Simulation summary

Calculations on wurtzite AlN with 8.33% Li and 16.7% Hf on the cation sublattice (stress-free, Al36Hf8Li4N48 SQS supercell, one configuration) with DFT (PBEsol) yield a stiffened longitudinal acoustic velocity along c of 7.44 km/s. Calculations on a capacitor stack at 0 V (film: wurtzite Al0.67Sc0.33N (0001), both electrodes: Zr-terminated ZrB2 (0001)) (8 cation planes thick, ordered alloy with zigzag chains of the rarer cation, AlB2-type ZrB2 strained to fit the film, abrupt single-domain model, at the interface that the polarization points toward) with r2SCAN+rVV10 (remark: not checked against measurements) yield a height of the first electrode layer above the film's outermost cations of 2.45 angstrom, a buckling of the interfacial electrode plane of 0.04 angstrom, an areal charge density σ of the nearer electrode half from Bader analysis of 3.10 e/nm², an average net charge on the film's outermost nitrogen atoms from Bader analysis of -2.25 e and a maximum protrusion of film nitrogen beyond the film's outermost cations of -0.46 angstrom. With r2SCAN+rVV10 on rescaled r2SCAN geometries, we obtain for the F_i defect in TiSi2 (titanium silicide) in No. 63 (at 1 bar F2, assuming no compound formation) (remark: not checked against measurements) a log10 of the fluorine solubility (atoms per host atom) at 100 °C of -9.0, a log10 of the fluorine solubility (atoms per host atom) at 400 °C of -6.9 and a log10 of the fluorine solubility (atoms per host atom) at 800 °C of -5.8. With ωB97X-D3(BJ), we obtain for gaseous HfCpBr3⁺ (doublet, cation of: tribromo(cyclopentadienyl)hafnium) a minimum Br–Hf–Cp angle of 100 ° and a θ_max(Br–Hf–Cp) of 114 °. With transition-state theory on rev-vdW-DF2//r2SCAN+rVV10, we obtain for the reaction C2H3O2* + H2 → AcOH + H* at a full inhibitor layer of acetic acid (bound by AcOH + OH* → C2H3O2* + H2O; 6.7 per nm²) on a-HfO2 (6.7 OH/nm²) (surface cell area 1.19 nm², p = 10 Pa) (remark: r2SCAN+rVV10 missed its lab check on layers' densities and losses; an approximate top, which may be no true saddle; an unconfirmed saddle; one patch of a glass that a learned potential made; the loss may only thin the layer; with estimated vibrations) a log₁₀ of the net reaction rate per surface site (s⁻¹) at 150 °C, side reactions ignored of -20.1, a log₁₀ of the net reaction rate per surface site (s⁻¹) at 250 °C, side reactions ignored of -15.4, a log₁₀ of the net reaction rate per surface site (s⁻¹) at 350 °C, side reactions ignored of -12.2 and a log₁₀ of the net reaction rate per surface site (s⁻¹) at 450 °C, side reactions ignored of -10.0. With r2SCAN meta-GGA, we obtain for cation–anion codoped Pca2₁ Hf0.5Zr0.5O2 (Al on 12.5% of cation sites, F on 6.25% of anion sites) (fully relaxed, one Hf14Zr14Al4O60F4 SQS, uniform shift-across (SA) switching path through Pbcm, O passing through the cation planes) (remark: the same calculation in r2SCAN+rVV10 missed its lab check; a more distorted form of the stress-free polar phase is lower; real films switch at far lower fields) an intrinsic coercive field from the maximum slope of the switching path, forward of 23.3 MV/cm and an intrinsic coercive field from the maximum slope of the switching path, backward of 16.6 MV/cm. With r2SCAN+rVV10, we obtain for wurtzite-structure ZnO with 25% of its cation sites occupied by Ca ((0001) film, ε_xx = ε_yy = -1%, single SQS cell (Zn36Ca12O48)) (remark: not checked against measurements) a k_t^2 of 18.2 %. Calculations on cleavage along a (110) plane decorated with H interstitials in InP (indium phosphide) in No. 216 (4.05 H nm⁻² = 1 H per 2D primitive cell, cell charge q = 0, layer spacing d = 2.09 Å at the cut, both sides (In + P)-terminated) with HSE06 on r2SCAN geometries (remark: not checked against measurements) yield a segregation energy per H atom from the bulk to the relaxed fracture surface (negative for an embrittler) of -1.36 eV, a change in relaxed work of separation ΔW_sep/W_sep,0 relative to the pure crystal of -64.8 % and an ideal work of separation to form two relaxed surfaces of 0.479 J/m^2.